Computed values

We ran DFT (r2SCAN) on Ba1 Ru4 Sb12 in Im-3 (structure optimized with r2SCAN) and found that its ρ₀λ product (constant mean free path approximation) is 57.8 ×10⁻¹⁶ Ω m².
We ran DFT (r2SCAN) on Ca1 Hg1 Pb1 in P6_3/mmc (structure optimized with r2SCAN) and found that its (ρ₀λ)_a, constant mean free path is 19.6 ×10⁻¹⁶ Ω m², its product of bulk resistivity and electron mean free path for current along c, with constant mean free path is 28.5 ×10⁻¹⁶ Ω m² and its ρλ product (constant mean free path, from the direction-averaged conductivity) is 21.9 ×10⁻¹⁶ Ω m².
When beta-NiAl (structure optimized with r2SCAN) is calculated with DFT (r2SCAN), the ρ₀λ product (constant mean free path approximation) is 7.28 ×10⁻¹⁶ Ω m².
When YCuSi in P63/mmc (r2SCAN structure) is calculated with hybrid DFT (HSE06), the (ρ₀λ)_a, constant mean free path is 26.1 ×10⁻¹⁶ Ω m², the product of bulk resistivity and electron mean free path for current along c, with constant mean free path is 62.0 ×10⁻¹⁶ Ω m² and the ρλ product (constant mean free path, from the direction-averaged conductivity) is 32.4 ×10⁻¹⁶ Ω m².
We ran DFT (PBEsol) on O1 Ti6 in P-31m (structure optimized with r2SCAN) and found that its (ρ₀λ)_a, constant mean free path is 26.1 ×10⁻¹⁶ Ω m², its product of bulk resistivity and electron mean free path for current along c, with constant mean free path is 12.4 ×10⁻¹⁶ Ω m² and its ρλ product (constant mean free path, from the direction-averaged conductivity) is 19.1 ×10⁻¹⁶ Ω m².
When YAu2 in I4/mmm is calculated with hybrid DFT (HSE06) (remark: not checked against measurements), the (ρ₀λ)_a, constant mean free path is 17.5 ×10⁻¹⁶ Ω m², the product of bulk resistivity and electron mean free path for current along c, with constant mean free path is 15.1 ×10⁻¹⁶ Ω m² and the direction-averaged ρ₀λ product (constant mean free path approximation) is 16.6 ×10⁻¹⁶ Ω m².
We ran DFT (PBEsol) on B2 CuBe (remark: not checked against measurements) and found that its ρ₀λ product (constant mean free path approximation) is 6.32 ×10⁻¹⁶ Ω m².
We ran DFT (r2SCAN) on PdBi in P63/mmc (remark: not checked against measurements) and found that its (ρ₀λ)_a, constant mean free path is 9.87 ×10⁻¹⁶ Ω m², its product of bulk resistivity and electron mean free path for current along c, with constant mean free path is 11.9 ×10⁻¹⁶ Ω m² and its direction-averaged ρ₀λ product (constant mean free path approximation) is 10.5 ×10⁻¹⁶ Ω m².
We ran DFT (PBEsol) on Rh1 Si1 Ti1 in Pnma (r²SCAN geometry, b < a < c setting) and found that its (ρ₀λ)_a, constant mean free path is 20.9 ×10⁻¹⁶ Ω m², its ρλ along the b axis at constant λ is 14.8 ×10⁻¹⁶ Ω m², its product of bulk resistivity and electron mean free path for current along c, with constant mean free path is 12.3 ×10⁻¹⁶ Ω m² and its ρλ product (constant mean free path, from the direction-averaged conductivity) is 15.2 ×10⁻¹⁶ Ω m².
When Lu3Ni6Si2 in Im-3m (r2SCAN structure) is calculated with LAK, the ρ₀λ product (constant mean free path approximation) is 59.3 ×10⁻¹⁶ Ω m².
We ran DFT (r2SCAN) on Pu2C3-type Y2C3 (structure optimized with r2SCAN) and found that its ρ₀λ product (constant mean free path approximation) is 55.1 ×10⁻¹⁶ Ω m².
We ran hybrid DFT (HSE06) on hexagonal close-packed Re (structure optimized with r2SCAN) (remark: the lattice has imaginary phonons at 295 K in one or more functionals) and found that its (ρ₀λ)_a, constant mean free path is 7.81 ×10⁻¹⁶ Ω m², its product of bulk resistivity and electron mean free path for current along c, with constant mean free path is 4.57 ×10⁻¹⁶ Ω m² and its ρλ product (constant mean free path, from the direction-averaged conductivity) is 6.32 ×10⁻¹⁶ Ω m².
When K in Cmcm (structure optimized with r2SCAN, axes chosen so that c > b > a) is calculated with DFT (r2SCAN) (remark: in the main functional it relaxed into a higher symmetry), the (ρ₀λ)_a, constant mean free path is 22.9 ×10⁻¹⁶ Ω m², the ρλ along the b axis at constant λ is 23.0 ×10⁻¹⁶ Ω m², the product of bulk resistivity and electron mean free path for current along c, with constant mean free path is 23.1 ×10⁻¹⁶ Ω m² and the ρλ product (constant mean free path, from the direction-averaged conductivity) is 23.0 ×10⁻¹⁶ Ω m².
When As1 Mg1 Pt5 in P4/mmm (structure optimized with r2SCAN) is calculated with DFT (r2SCAN), the (ρ₀λ)_a, constant mean free path is 16.1 ×10⁻¹⁶ Ω m², the product of bulk resistivity and electron mean free path for current along c, with constant mean free path is 17.2 ×10⁻¹⁶ Ω m² and the ρλ product (constant mean free path, from the direction-averaged conductivity) is 16.4 ×10⁻¹⁶ Ω m².
We ran hybrid DFT (HSE06) on Au2 Si2 Y1 in I4/mmm (structure optimized with r2SCAN) and found that its (ρ₀λ)_a, constant mean free path is 18.8 ×10⁻¹⁶ Ω m², its product of bulk resistivity and electron mean free path for current along c, with constant mean free path is 16.7 ×10⁻¹⁶ Ω m² and its ρλ product (constant mean free path, from the direction-averaged conductivity) is 18.0 ×10⁻¹⁶ Ω m².
When V2AlC MAX phase in P6_3/mmc (structure optimized with r2SCAN) is calculated with DFT (r2SCAN), the (ρ₀λ)_a, constant mean free path is 8.83 ×10⁻¹⁶ Ω m², the product of bulk resistivity and electron mean free path for current along c, with constant mean free path is 31.2 ×10⁻¹⁶ Ω m² and the ρλ product (constant mean free path, from the direction-averaged conductivity) is 11.6 ×10⁻¹⁶ Ω m².
We ran DFT (PBEsol) on Pt3 Tl2 in P6_3/mmc (structure optimized with r2SCAN) and found that its (ρ₀λ)_a, constant mean free path is 77.5 ×10⁻¹⁶ Ω m², its product of bulk resistivity and electron mean free path for current along c, with constant mean free path is 87.5 ×10⁻¹⁶ Ω m² and its ρλ product (constant mean free path, from the direction-averaged conductivity) is 80.6 ×10⁻¹⁶ Ω m².
When Ca in Im-3m is calculated with TASK (remark: not checked against measurements; the lattice has imaginary phonons at 295 K in one or more functionals), the ρ₀λ product (constant mean free path approximation) is 11.8 ×10⁻¹⁶ Ω m².
We ran DFT (r2SCAN) on Al5 Ba3 in P6_3/mmc (structure optimized with r2SCAN) and found that its (ρ₀λ)_a, constant mean free path is 40.7 ×10⁻¹⁶ Ω m², its product of bulk resistivity and electron mean free path for current along c, with constant mean free path is 25.5 ×10⁻¹⁶ Ω m² and its ρλ product (constant mean free path, from the direction-averaged conductivity) is 34.0 ×10⁻¹⁶ Ω m².
When Ag1 In1 Li2 in F-43m is calculated with DFT (r2SCAN) (remark: not checked against measurements), the ρ₀λ product (constant mean free path approximation) is 9.79 ×10⁻¹⁶ Ω m².
When Ge1 Pt1 Sr1 in P2_13 (structure optimized with r2SCAN) is calculated with DFT (PBEsol), the ρ₀λ product (constant mean free path approximation) is 41.4 ×10⁻¹⁶ Ω m².
When Nb7 P4 in C2/m (r2SCAN-optimized geometry with lattice parameters b < c < a) is calculated with r²SCAN + SOC, the ρλ product (constant mean free path, from the direction-averaged conductivity) is 21.9 ×10⁻¹⁶ Ω m².
We ran DFT (PBEsol) on bcc Tl (structure optimized with r2SCAN) (remark: the lattice has imaginary phonons at 295 K in one or more functionals) and found that its ρ₀λ product (constant mean free path approximation) is 9.59 ×10⁻¹⁶ Ω m².
We ran hybrid DFT (HSE06) on alpha-MoSi2 in I4/mmm (r2SCAN structure) and found that its (ρ₀λ)_a, constant mean free path is 76.1 ×10⁻¹⁶ Ω m², its product of bulk resistivity and electron mean free path for current along c, with constant mean free path is 66.9 ×10⁻¹⁶ Ω m² and its ρλ product (constant mean free path, from the direction-averaged conductivity) is 72.7 ×10⁻¹⁶ Ω m².